DFT results

Crystal & Symmetry & System & Method & Result \\
\hline
rhombohedral magnesium chromium sulfide MgCr₄S₈ & R3m, rhombohedral & uniaxial strain ∥ [112̄0]: +4.5% & DFT-PBE & a-axis lattice constant 6.929 Å; cell length c 17.06 Å; ρ_calc 3.348 g/cm3; average nearest-neighbor distance ⟨dNN⟩ 2.382 Å; minimum first-shell distance around Mg 2.498 Å; longest Mg–X distance (X = first-shell neighbor) 2.602 Å \\
monoclinic SiGe₂N₄ & P2₁/m, monoclinic & - & DFT-PBEsol & a-axis lattice constant 7.879 Å; cell length b 3.022 Å; cell length c 7.911 Å; ρ_calc 4.650 g/cm3; average nearest-neighbor distance ⟨dNN⟩ 1.777 Å; conventional unit-cell parameter β 119.6 deg \\